According to HSE12s, post-perovskite calcium iridate has a density of states within about 0.4 eV of the Fermi energy of 0.245 states/eV per atom.

According to MACE-MPA-0 (machine-learned potential), substitutional Sn on the Mg site (Sn_Mg) in Ag₅MgCa₄ in P4/mmm (1/4 substitution) has a substitution energy of 0.12 eV.

At the PBEsol level, a neutral vacancy on the Ti sublattice (V_Ti) (next to 8 Ti) in Co₃Ti₄ in R3̄ (Ti-rich environment, 28 atoms per supercell) shows a ΔEf of 0.22 eV.

At the rVV10 level, a neutral Hf-on-Nb antisite in HfNbTe4 in P-3m1 (24-atom cell) shows a density of states within about 0.4 eV of the Fermi energy of 0.493 states/eV per atom.

At the HISS level, the (100) surface of Mo₂V₇ in C2/m (slab thickness = 9.0 Å) shows a calculated bandgap energy of 0.00 eV.

According to HSE06, Rh substituting for Ni in TiCoNiCu in F-43m (1 in 8) has a substitution energy of -0.99 eV.

At the rSCAN level, V₂TiHfO₈ in Pm (remark: doubtful: it includes the strain energy of another functional's geometry) shows an enthalpy of formation of -3.06 eV/atom.

According to HSE03, the (112̄0) surface of NbScC₂ in P6₃/mmc (slab thickness = 8.0 Å) (remark: doubtful: it includes the strain energy of another functional's geometry) has a surface energy σ of 2.74 J/m2.